a calculation of effective masses (r²SCAN on HSE06's structure, without spin-orbit coupling) gives Mg3Hg2Se5 in I-4m2 a splitting between the top two valence bands at the VBM of 0.00 eV.
a calculation of effective masses (r²SCAN on HSE06's structure, without spin-orbit coupling) predicts that Sr₃Nb₂O₈ in R3̄m has a splitting between the top two valence bands at the VBM of 0.22 eV.
a calculation of effective masses (r²SCAN on HSE06's structure, without spin-orbit coupling) gives Hf₃SnO₈ in P1 a splitting between the top two valence bands at the VBM of 0.33 eV.
a calculation of effective masses (r²SCAN on HSE06's structure, without spin-orbit coupling) gives Ba₂HfO₄ in I4/mmm a splitting between the top two valence bands at the VBM of 0.53 eV.
a calculation of effective masses (r²SCAN on HSE06's structure, without spin-orbit coupling) gives CuAu-ordered In₀.₅Al₀.₅As in P4̄m2 a splitting between the top two valence bands at the VBM of 0.00 eV.
a calculation of effective masses (r²SCAN on HSE06's structure, without spin-orbit coupling) gives aluminum antimonide (AlSb) in F4̄3m a splitting between the top two valence bands at the VBM of 0.00 eV.
a calculation of effective masses (r²SCAN on HSE06's structure, without spin-orbit coupling) gives RhNbO₄ in I4₁md a splitting between the top two valence bands at the VBM of 0.85 eV.
a calculation of effective masses (r²SCAN on HSE06's structure, without spin-orbit coupling) predicts that YAlCO in P6₃mc has a splitting between the top two valence bands at the VBM of 0.00 eV.
a calculation of effective masses (r²SCAN on HSE06's structure, without spin-orbit coupling) gives MgTiN₂ in I4₁/amd a splitting between the top two valence bands at the VBM of 0.04 eV.
a calculation of effective masses (r²SCAN on HSE06's structure, without spin-orbit coupling) predicts that RuP₃ in P1̄ has a splitting between the top two valence bands at the VBM of 0.27 eV.
a calculation of effective masses (r²SCAN on HSE06's structure, without spin-orbit coupling) gives Sr3V2O8 in R-3m a splitting between the top two valence bands at the VBM of 0.00 eV.
a calculation of effective masses (r²SCAN on HSE06's structure, without spin-orbit coupling) gives KNbOI₄ in C2 a splitting between the top two valence bands at the VBM of 0.34 eV.